## amorphous InGaZnO_x (In/Ga/Zn molar ratio 10/1/1), O atom (bonded to 3 In and 1 Ga; 3.14 Å from the defect) at interstitial H (charge -1; as H on metal; nearest metals In at 1.8 Å, Ga at 2.3 Å, In at 2.9 Å, In at 2.9 Å and In at 3.7 Å)
r²SCAN results
remark: such values missed their lab check; a learned potential made the glass; usually not the lowest form at this charge
quadrupole coupling C_Q of ¹⁷O: 2.84 MHz
field-gradient asymmetry η: 0.68

## amorphous Ga-Zn oxide (Ga:Zn = 1:2), O atom (bonded to 1 Ga and 3 Zn; to 1 Ga and 2 Zn without the defect; 3.41 Å from the defect) at interstitial H (charge -1; as H on metal; nearest metals Zn at 1.6 Å, Zn at 1.6 Å, Ga at 3.0 Å, Zn at 3.5 Å and Zn at 3.6 Å)
LAK on r2SCAN geometries results
remark: such values missed their lab check; a learned potential made the glass; usually not the lowest form at this charge; includes a lasting rearrangement of the glass
quadrupole coupling C_Q of ¹⁷O: 5.01 MHz